| crystal | symmetry | system | theory | remark | result |
|---|---|---|---|---|---|
| InGaZnO4 (amorphous, quench rate = 270 K/ps) | - | H atom (of a hydroxyl; nearest O at 0.990 and 1.85 Å; its O has Zn at 1.96 Å (which has 4 O), Zn at 1.99 Å (4 O), Zn at 2.16 Å (5 O)) at an O vacancy holding two H (charge +2; as one H on metal and a hydroxyl; the missing O was bonded to 2 Ga and 1 Zn; nearest metals Ga at 1.8 Å, Zn at 1.9 Å, Ga at 2.4 Å, In at 2.8 Å and Zn at 3.6 Å) | LAK on r²SCAN geometries | such values missed their lab check, which had only other elements; a learned potential made the glass; includes a lasting rearrangement of the glass | ²H quadrupole coupling constant C_Q 0.219 MHz; η (EFG) 0.03 |
| a 6-atom In cluster on α-cristobalite SiO2(101) with 4.9 single silanols per nm² | - | lowest form found, unreacted with the surface | rev-vdW-DF2 | the same calculation in r2SCAN+rVV10 missed its lab check; a larger cell may hold a lower, longer shape | ΔE of fission into supported clusters of size 4 and 2 2.15 eV |
| NH2/OH/NH-terminated a-Si2N2O (1.7, 3.4 and 3.4 groups/nm², respectively) | - | etch step (*NH)2(*O)SiF + HF(g) + NH3(g) → (*NH)(*O)SiF2 + *NH2 + NH3(g) (HF breaking the Si-N back bond, with NH3 as the proton's relay), Si–F = 1.59 Å, Si–O = 1.64 Å and Si–N = 1.69/1.71 Å at the reacting Si before scission of its 1.71 Å bond, 1.18 nm² supercell | r²SCAN+rVV10 | not checked against measurements; its edge-sharing tetrahedra may be unusually reactive; one patch of a glass that a learned potential made; one site of one small amorphous model; the surface is metastable, as it has a lower form | overall reaction energy (isolated reactants to isolated products) -1.37 eV; E(adsorbed products) − E(separated reactants) -1.77 eV; desorption energy of the gas-phase product 0.40 eV |
| gaseous MoOCl⁺ | - | triplet, cation of: chlorooxomolybdenum | ωB97X-D3(BJ) | - | Mo partial atomic charge (Hirshfeld) 1.19 e; O partial atomic charge (Hirshfeld) -0.15 e; Cl partial atomic charge (Hirshfeld) -0.04 e; Hirshfeld spin population on the Mo atom 1.95; Hirshfeld spin population on the O atom -0.08; Hirshfeld spin population on the Cl atom 0.14 |
| clean Mo(110) vs. amorphous SiO2 with 4.1 OH/nm² | - | initial uptake of Mo(CO)6 after the inhibitor pivalic acid (100 Pa; a full layer wherever it stays), gas-phase precursor at a pressure of 10 Pa | transition-state theory on rev-vdW-DF2//r²SCAN+rVV10 (no better than guessing on published processes) | this method missed its lab check on sticking probabilities; first steps on ideal surfaces, not a film's selectivity; one patch of a glass that a learned potential made; the limits are for a further step that takes 1 s or no time; the slab has a lower form; this approach missed its lab check on selectivity; uptake on Mo(110) is rough | lower estimate of log10 of the relative uptake rate, Mo(110) vs. SiO2, at T = 150 °C -12.8; maximum log10 ratio of uptake rates, Mo(110) over SiO2, at 150 °C (upper bound) -1.9 |
| W | Im-3m | Ga on W's site at the 1/2⟨111⟩ screw dislocation, Burgers vector 1/2⟨111⟩, line along ⟨111⟩, one defect per 8.2 Å of line | PBEsol | the same calculation in r2SCAN missed its lab check | Eb to the dislocation, positive if attractive 0.73 eV |
| amorphous Si44N62H26 (a model of SiN:H at 20 at.% H concentration) | - | one Kr atom, most stable site in a single supercell, center 2.15 Å from the nearest unperturbed host atom, shortest guest–host distance d(Kr–H) = 2.34 Å | r²SCAN+rVV10 | not checked against measurements; the glass is a bond-switching model | solution energy E_sol (gas-phase reference, negative = bound) 0.73 eV; ZPE correction to the solution energy 0.02 eV |
| alpha-silicon nitride | P31c | Zn(i) | HSE06 | a lower state may be missing; a further charge may be stable; this method missed its lab check | q_max (stable charge states) 2 e |
| electron-impact ion-pair formation from gas-phase S(OH) giving S⁺ + OH⁻ | - | - | PBE0-D3(BJ)//ωB97X-D3(BJ) | not checked against measurements | thermodynamic threshold energy at 0 K 12.13 eV |
| the gas-phase dissociative ionization e⁻ + ScCl2(NEtMe) → ScCl2 + NEtMe⁺ (rearranged) + 2 e⁻ | - | - | ωB97M-V//ωB97X-D3(BJ) | not checked against measurements | thermodynamic threshold energy at 0 K 8.97 eV |
| LuRu | Pm-3m | - | PBEsol | not checked against measurements | ρλ at constant λ 6.54 ×10⁻¹⁶ Ω m² |
| diamond cubic Si | Fd-3m | Cd on Si's site, charge 0, spin 1, about C3v symmetry, nucleus: Si with 4 Si at 2.36 Å, 3.73 Å from the atom with the most spin, mean of 6 alike | DD-PBE0 on HSE06 geometries | the ground state is unsure; the isotropic part lacks core polarization | ²⁹Si isotropic hyperfine coupling constant -7.44 MHz; ²⁹Si dipolar hyperfine coupling T (A∥ = a_iso + 2T) -2.37 MHz |
| gas-phase reaction B(OMe)3 + HF → BF(OMe)2 + MeOH | - | - | transition-state theory on PBE0-D3(BJ) | not checked against measurements; the barrier from the reactants' complex may be much higher | lg(k′/s⁻¹) at 200 °C and 100 Pa coreactant partial pressure, pseudo-first-order -4.4; lg(k′/s⁻¹) at 300 °C and 100 Pa coreactant partial pressure, pseudo-first-order -3.1; lg(k′/s⁻¹) at 400 °C and 100 Pa coreactant partial pressure, pseudo-first-order -2.2 |
| TiN(111), with a full layer of O in the places of the next N, and H on one O in three versus methylated amorphous SiO2 (a model of SiOCH), with 2.8 Si-CH3 and 1.4 OH per nm² | - | initial uptake of bis(ethylcyclopentadienyl)ruthenium after the inhibitor butylphosphonic acid (100 Pa; a full layer wherever it stays), gas-phase precursor at a pressure of 10 Pa | transition-state theory on rev-vdW-DF2//r²SCAN+rVV10 (no better than guessing on published processes) | this method missed its lab check on sticking probabilities; first steps on ideal surfaces, not a film's selectivity; one patch of a glass that a learned potential made; the slab may have a lower form; this approach missed its lab check on selectivity; uptake on oxidised TiN is rough | log10 of the uptake rate ratio, surface-oxidized TiN versus SiOCH, 150 °C 0.3; log10 of the uptake rate ratio, surface-oxidized TiN versus SiOCH, 250 °C 0.1; log10 of the uptake rate ratio, surface-oxidized TiN versus SiOCH, 350 °C 0.1 |
| reaction Al(CH3CH(CH2)CH3)3* → Al(CH3CH(CH2)CH3)2* + CH3CH(CH2)CH3* on Al/Ni-terminated NiAl(110) precovered with 12.2 Al per nm² | - | 1.64 nm² surface supercell | harmonic transition-state theory on optB88-vdW//rev-vdW-DF2 | the same calculation in rev-vdW-DF2 missed its lab check on clean surfaces' barriers; may be too fast, as any rise to the separated fragments isn't counted | log₁₀ of the forward rate constant kf (s⁻¹) at 200 °C 12.6; log₁₀ of the forward rate constant kf (s⁻¹) at 300 °C 12.6; log₁₀ of the forward rate constant kf (s⁻¹) at 400 °C 12.7; log10 of the reactive sticking coefficient at 300 °C 0.0 |
| B-Ta2O5 | C2/c | S on O's site, on the 4e site with 2 Ta neighbours at a mean 1.91 Å, with the pure elements as reservoirs | rev-vdW-DF2 with HSE06 band edges | not checked against measurements | E_form (EF at midgap) 4.05 eV; favored charge state for the Fermi level at the gap center 0.00 e |
| Ta in place of one Ti atom 1.8 Å below the Si-terminated C54-TiSi2(111) surface | - | axes a < b < c | rev-vdW-DF2 | the clean surface is partly reconstructed | perpendicular height of tantalum measured from the outermost atoms of the clean surface -1.79 Å; distance of Ta from the ideal lattice position 0.03 Å; minimum Ta–Si interatomic distance 2.62 Å; minimum Ta–Ti interatomic distance 3.13 Å; Bader effective charge of Ta 0.82 e; maximum displacement of the host atoms 0.05 Å |
| SiCl2F* on Si-terminated NiSi2(111) | - | - | rev-vdW-DF2 | - | shortest bond from adsorbate Si to surface Si 2.34 Å; d(F–Si) in the adsorbate 1.60 Å; d(Si–Cl) in the adsorbate 2.06 Å |
| hydroxylated alpha-phase Al2O3 (0001) with 15.3 × 10¹⁴ bridging OH groups per cm² | - | C atom (in C8H8O2Ru; bonded to H, 2 C and Ru; C-C 1.41 to 1.45 Å, C-Ru 2.19 Å; one of 2 alike) of the adsorbed product of the step Ru(chd)(CO)3 → Ru(chd)(CO)2* + CO (chd = 1,3-cyclohexadiene), 0.73 nm⁻² coverage | PBEsol ΔSCF on r²SCAN+rVV10 geometries | its lab check passed, but had no case like this; the product may have lower forms | C 1s core-electron binding energy (CEBE) from the adsorbate-free substrate's vacuum level on a scale anchored to one measured line 289.37 eV |
| an antiparallel bilayer of PtSe2 in AbC AcB stacking | - | at -4% biaxial strain, sites lettered from the bottom, anions in capitals | LDA | not checked against measurements | VBM energy with the top-side vacuum level set to zero -5.149 eV; conduction band minimum relative to the top vacuum level -4.703 eV |
| HfZrO4 | Pc | vacancy of O, polar orthorhombic phase, Hf and Zr in alternate (001) planes, charge +2, on the O site with 2 Hf at 2.04 to 2.14 Å and 1 Zr at 2.17 Å, atom: Hf with 6 O at 2.04 to 2.17 Å, 2.3 Å from the defect | r²SCAN ΔSCF | such values missed their lab check, which had only other elements; the frozen core may make Hf's shifts 10 to 20% too large | Hf 4f XPS chemical shift relative to the defect-free host 0.47 eV; initial-state Hf 4f binding-energy shift with respect to the pristine crystal 0.48 eV; final-state relaxation contribution to the Hf 4f BE shift from the perfect-lattice value -0.01 eV |
| clean (0001) surface of ruthenium | - | reaction MoCl5 → MoCl5* (between the inhibitors) at a full inhibitor layer of butanal (bound by butanal → C4H7O* + ½ H2; 3.8 per nm²), 1.57 nm² surface unit cell | r²SCAN+rVV10 | not checked against measurements; the top may be a constrained point on the way into the layer | ETS relative to the separated reactants -1.43 eV |
| the gas-phase reaction Zr(MeCp)2Me(OMe) + H2O → Zr(MeCp)Me(OH)(OMe) + MeCpH | - | - | CCSD(T)//PBE0-D3(BJ) | not checked against measurements | 298 K reaction enthalpy 31.8 kJ/mol |
| first intermediate species in the splitting of the In–P linkage of In(OH)2(H2O)–PH2 (a molecular cluster model of InP) by HCl attack in water | - | 3 further explicit waters, etchant at 1 mol/L, its parts already together, a path on which the metal first binds the new group; at this point: with the bond whole and a new group other than water on the metal | B3LYP-D4/C-PCM | - | r(In–P_leaving) 2.504 Å; length of the new In-Cl bond 2.446 Å; angle between the newly formed bond and the leaving-group bond 121 degrees |
| aqueous cleavage of the Si-C bond of Si(OH)3-CH2Cl (a cluster model of a low-k film, as made or after a plasma) by F⁻ | - | 3 added explicit waters, c(etchant) = 1 mol/L, along the associative path | LC-ωPBE-D3(BJ)/SMD//B3LYP-D4 | this method missed its lab check; the change with temperature is unreliable | per-bond log10 TST rate (rate in s⁻¹) for 1 M etchant at T = 80 °C -10.5 |
| freestanding ZrO2 membrane with (-111) faces and 6 cation layers, derived from the monoclinic P21/c polymorph | - | bare, doped with 1 La for Zr and 1 interstitial H per 44 Å² cell, dopants in the middle layers | r²SCAN+rVV10 | not checked against measurements | average effective coordination number of La 6.7; average bond length around lanthanum 2.370 Å; mean Bader charge qB of lanthanum 2.14 e; nearest La–H separation 3.89 Å; change in bond vectors far from the dopant atoms (mean) 0.04 Å |
| In-Ga-Zn oxide (amorphous, 1:1:4 metal atomic ratio) | - | O vacancy holding one H (charge 0; as H on metal; the missing O was bonded to 2 Ga and 2 Zn; nearest metals Zn at 1.4 Å, Ga at 1.9 Å, Ga at 2.3 Å, Zn at 2.6 Å and Zn at 3.0 Å) | HSE06 on r²SCAN geometries | not checked against measurements; a learned potential made the glass; this form is never the stable one in HSE06 | rms width of the whole ESR spectrum from In, Ga and H hyperfine coupling 51.3 mT; square root of the second central moment of the full EPR spectrum due to In, Ga and H hyperfine interactions without the nucleus contributing most 4.6 mT; spin-density participation ratio normalised to a cell of about 160 atoms 0.044 |
| gaseous Au(PMe3) | - | name: (trimethylphosphine)gold | binary-encounter-Bethe (BEB) theory on Hartree-Fock orbitals with an ωB97M-V threshold | not checked against measurements; Hartree-Fock's electronic state may differ from DFT's | σ_ion (total, electron impact, 8 eV) 0.943 Å²; σ_ion (total, electron impact, 10 eV) 1.64 Å²; σ_ion (total, electron impact, 12 eV) 2.42 Å²; σ_ion (total, electron impact, 15 eV) 4.18 Å²; σ_ion (total, electron impact, 20 eV) 7.93 Å²; σ_ion (total, electron impact, 30 eV) 13.4 Å² |
| amorphous SiO2 film on a β-Ga2O3(010) substrate | - | Si atom (bonded to 4 O at 1.60 to 1.64 Å; 6.0 Å into the amorphous SiO2 from the interface) in a stack | HSE06 | one small model of the interface | ground-state Si partial charge from intrinsic atomic orbitals 1.81 e |
| tantalum disilicide (TaSi2) | P6222 | C substituting for Si at the (0001) stacking fault, R = 1/6[2-1-10] | RPBE on r²SCAN geometries | not checked against measurements | segregation energy at the site closest to the fault plane (negative = bound) -0.201 eV; minimum segregation energy among sites near the fault, negative if attractive -0.720 eV |
| F_i in a supercell of amorphous HfO2 between TiN(001) electrode slabs | - | distance to the outermost electrode plane 1.7 Å, interface 1, sheet density 8.6×10¹³ cm⁻² | LAK | one site in one model; includes a wider rearrangement of the stack; not checked against measurements | formation energy with the electron reservoir at the electrode Fermi level and F2 molecules as the atomic reservoir -4.57 eV |
| the gas-phase dissociation PI3 → PI2 + I | - | - | CCSD(T)//ωB97X-D3(BJ) | not checked against measurements | ΔE_diss(0 K) 1.78 eV |